Calculated properties

According to HSE06 (relaxed in HSE06), amorphous indium gallium zinc oxide (In:Ga:Zn = 1:1:4 in atomic ratio) with interstitial hydrogen (remark: a learned potential made the glass; the activation energy is too high, to judge by measurements) has a sample-to-sample standard deviation of the long-range migration barrier out of the deepest site, charge state +1 of 0.13 eV. At the r2SCAN meta-GGA level, V_O in a-In-Ga-Zn-O (In:Ga:Zn = 1:2:1) (remark: a learned potential made the glass; not checked against measurements) shows a sample-to-sample standard deviation of the long-range migration barrier out of the deepest site, charge state +2 of 0.22 eV.